Computed values

Crystal  Symmetry  Case  Method  Remark  Surface formation energy [J m-2]  experimental value
CeO4Sr2  No. 55  (010)-oriented surface, 5.1 Å slab  r2SCAN  -  1.00  -
BiGa2O8Sb  No. 65  (010)-oriented surface, 10.0 Å slab  HSE06  doubtful: it includes the strain energy of another functional's geometry  0.56  -
Ni2RhSc3  No. 123  (101)-oriented surface, 9.0 Å slab  PET-OMat-S (machine-learned potential)  -  1.65  -
Ba8La  No. 139  (100)-oriented surface, 12.6 Å slab  r²SCAN+SOC  doubtful: it includes the strain energy of another functional's geometry  0.40  -
Bi2Se2Te  No. 71  (010)-oriented surface, 8.7 Å slab  r2SCAN  -  0.24  -
HfZrBi  I4mm  (110) surface, 7.9 Å film  MACE-MPA-0 (machine-learned potential)  -  1.08  -
IrSiZr  No. 62  (100)-oriented surface, 13.0 Å slab  MACE-MPA-0 (machine-learned potential)  -  2.37  -
Cl2Cs2F4Rh  No. 139  (100)-oriented surface, 3.5 Å slab  r2SCAN  -  0.19  -
Nb2Ti  No. 139  (110)-oriented surface, 11.5 Å slab  MACE-MPA-0 (machine-learned potential)  -  1.84  -
AsHfOs  No. 189  (10-10)-oriented surface, 16.9 Å slab  PBEsol  -  2.26  -
MoTi5  No. 2  (110)-oriented surface, 5.3 Å slab  PET-MAD-S 1.6 (machine-learned potential)  -  2.44  -
hcp Sn  -  (10-11)-oriented surface, 10.2 Å slab  WC  doubtful: it includes the strain energy of another functional's geometry  0.45  Sn (I41/amd): mean surface energy 0.673 J/m² (at melting point, in vacuum, zero creep)
Ag4Sn  No. 87  (110)-oriented surface, 4.6 Å slab  HSE06  doubtful: it includes the strain energy of another functional's geometry  0.92  -
PtRb2Te2  No. 71  (100)-oriented surface, 4.0 Å slab  r2SCAN  -  0.50  -
Al2NP  No. 8  (010)-oriented surface, 5.2 Å slab  HSE06  -  1.17  -
HgZn3Se4  P3m1  (11-20) surface, 6.1 Å film  r²SCAN+SOC  doubtful: it includes the strain energy of another functional's geometry  0.30  -
LaCoBC  P4/nmm  (100) surface, 9.3 Å film  PBEsol  -  1.56  -
perovskite CrO3Y  -  (001)-oriented surface, 5.2 Å slab  PBEsol  not the ground state  1.60  -
AgF2Ni  No. 166  (11-20)-oriented surface, 8.7 Å slab  HSE06  doubtful: it includes the strain energy of another functional's geometry  0.65  -
AsSr2  No. 139  (100)-oriented surface, 11.9 Å slab  PBEsol  -  0.50  -
HfPdCu  P4/mmm  (110) surface, 9.5 Å film  MACE-MPA-0 (machine-learned potential)  -  1.42  -
In5N2AsSb2  Cm  (010) surface, 4.0 Å film  PET-MAD-S 1.6 (machine-learned potential)  -  0.37  -
ScSnZn  No. 62  (001)-oriented surface, 12.3 Å slab  HSEsol  doubtful: it includes the strain energy of another functional's geometry  1.11  -
AlAu8Pd2  No. 12  (100)-oriented surface, 20.7 Å slab  r2SCAN  -  1.29  -